Compound	System	Theory	Remark	Intrinsic coercive field from the path's steepest slope (forward) [MV/cm]	Intrinsic coercive field from the path's steepest slope (backward) [MV/cm]
holmium-doped Hf0.5Zr0.5O2 in the polar Pca2_1 phase, Ho on 6.25% of cation sites with compensating V_O on 1.56% of O sites	stress-free, one SQS (Hf15Zr15Ho2O63), homogeneous switching, polar layers become spacers and spacers become polar	r²SCAN	the same calculation in r2SCAN+rVV10 missed its lab check; real films switch at far lower fields	10.7	8.9
wurtzite GaN co-doped with Zn (16.7% of cation sites) and Ti (16.7% of cation sites)	ε = 0% (biaxial), (0001) film, Ga32Zn8Ti8N48 SQS supercell, collective wurtzite-to-wurtzite inversion via the layered-hexagonal geometry	GGA-PBEsol	the same calculation in r2SCAN+rVV10 missed its lab check; real films switch at far lower fields	30.5	30.2
La/Mo co-substituted Pca2₁ ZrO2 (La on 6.25% of cation sites, Mo on 3.12% of cation sites)	stress-free, one SQS (Zr29La2MoO64), homogeneous switching, polar layers become spacers and spacers become polar	LDA	the same calculation in r2SCAN+rVV10 missed its lab check; real films switch at far lower fields	7.4	7.3
Hf0.5Zr0.5O2 (Pca2₁) doped with Ti at 12.5% of the cation sublattice	(111) film, +2% biaxial strain, Hf14Zr14Ti4O64 SQS cell, homogeneous polarization switching via Pbcm with O crossing the cation planes	LDA	the same calculation in r2SCAN+rVV10 missed its lab check; real films switch at far lower fields	14.1	16.2
polar orthorhombic (Pca21) HfO2 with Gd on 12.5% of the cation sites and compensating vacancies on 3.12% of the O sites	(001) film at 0% biaxial strain, one quasi-random Hf28Gd4O62 cell, uniform polarization reversal with the polar and spacer layers swapping roles	GGA-PBEsol	the same calculation in r2SCAN+rVV10 missed its lab check; real films switch at far lower fields	9.1	1.7
polar orthorhombic (Pca21) Hf0.5Zr0.5O2 with Se on 3.12% of the anion sites	stress-free, one quasi-random Hf16Zr16O62Se2 cell, uniform polarization reversal with the polar and spacer layers swapping roles	GGA-PBEsol	the same calculation in r2SCAN+rVV10 missed its lab check; real films switch at far lower fields	16.4	8.9
praseodymium-doped ZrO2 in the polar Pca2_1 phase, Pr on 6.25% of cation sites with compensating V_O on 1.56% of O sites	fully relaxed, one Zr30Pr2O63 SQS, uniform shift-across (SA) switching path through Pbcm, O passing through the cation planes	r²SCAN	the same calculation in r2SCAN+rVV10 missed its lab check; real films switch at far lower fields	15.0	14.5
calcium-doped Hf0.75Zr0.25O2 in the polar Pca2_1 phase, Ca on 3.12% of cation sites with compensating V_O on 1.56% of O sites	fully relaxed, one Hf23Zr8CaO63 SQS, uniform shift-across (SA) switching path through Pbcm, O passing through the cation planes	LDA	the same calculation in r2SCAN+rVV10 missed its lab check; real films switch at far lower fields	18.2	18.5
wurtzite AlN co-doped with Ca (16.7% of cation sites) and Ti (16.7% of cation sites)	ε = +2% (biaxial), (0001) film, Al32Ca8Ti8N48 SQS supercell, collective wurtzite-to-wurtzite inversion via the layered-hexagonal geometry	r²SCAN	the same calculation in r2SCAN+rVV10 missed its lab check; real films switch at far lower fields	23.5	21.6
wurtzite AlN co-doped with Ca (16.7% of cation sites) and Hf (16.7% of cation sites)	ε = -2% (biaxial), (0001) film, Al32Ca8Hf8N48 SQS supercell, collective wurtzite-to-wurtzite inversion via the layered-hexagonal geometry	LDA	the same calculation in r2SCAN+rVV10 missed its lab check; real films switch at far lower fields	36.7	36.2
Al,H-codoped polar orthorhombic ZrO2 (Pca2₁) with Al on 3.12% of cation sites and H on 1.56% of anion sites	fully relaxed, one Zr31AlO63H SQS, uniform shift-across (SA) switching path through Pbcm, O passing through the cation planes	r²SCAN+rVV10	this method missed its lab check; real films switch at far lower fields	13.6	12.0
scandium-doped HfO2 in the polar Pca2_1 phase, Sc on 6.25% of cation sites with compensating V_O on 1.56% of O sites	(001) film, -2% biaxial strain, Hf30Sc2O63 SQS cell, homogeneous polarization switching via Pbcm with O crossing the cation planes	LDA	the same calculation in r2SCAN+rVV10 missed its lab check; real films switch at far lower fields	22.5	23.7